Simulation summary

| crystal | symmetry | system | theory | remark | result |
|---|---|---|---|---|---|
| HfSSe | P-3m1, #164 | - | SevenNet-l3i5+D3(BJ) (machine-learned potential) | - | mean atomic volume 23.0 Å3/atom |
| fcc Rh | - | (001) facet, 9.5 Å film | MEAM (force field) | - | E_surf 2.91 J/m^2 |
| FeCo6Pt | P4/mmm, #123 | neutral cobalt vacancy (V_{Co}) (next to 8 Co and 4 Pt), 32-atom cell | PBEsol | - | density of states within about 0.4 eV of the Fermi energy 1.211 states/eV per atom; spin polarization P close to the Fermi level -51.11 %; net spin magnetic moment per cell 49.5 μ_B; maximum atom-resolved spin moment 2.507 μ_B |
| HfSnS4 | P-3m1, #164 | bismuth incorporated on the hafnium sublattice (Bi_{Hf}), 1 in 4 | LDA | doubtful: it includes the strain energy of another functional's geometry | energy of substitution 5.18 eV |